Computed values

an N DB with two Si back bonds near the Si₄O₅N₂/(001) Si interface (4.6 Å into the amorphous Si4O5N2 from interface 2, total charge 0, reaction: N-H + H′2 → N-H′ + HH′) was studied in RPBE (remark: one path at one site in one model; the reactants have a lower arrangement; not checked against measurements), where its energy of the initial state relative to the neutral passivated site alone and H2 in the gas equals 0.37 eV.
Within transition-state theory on r²SCAN+rVV10, the reaction SiH3Me → SiH2Me* + H* (opening one of the surface's Si-Ge bonds; SiH3Me = methylsilane) on Si₀.₅Ge₀.₅(100)-(2×1) with the dangling bond of each dimer atom saturated by one H (1.22 nm² cell, gas at 10 Pa) (remark: this method missed its lab check on sticking probabilities; one random arrangement of the alloy; with estimated vibrations) is found to have a log10 of the net rate per site in s⁻¹, ignoring competing reactions (150 °C) of -19.2, a log10 of the net rate per site in s⁻¹, ignoring competing reactions (250 °C) of -15.1, a log10 of the net rate per site in s⁻¹, ignoring competing reactions (350 °C) of -12.3 and a log10 of the net rate per site in s⁻¹, ignoring competing reactions (450 °C) of -10.3.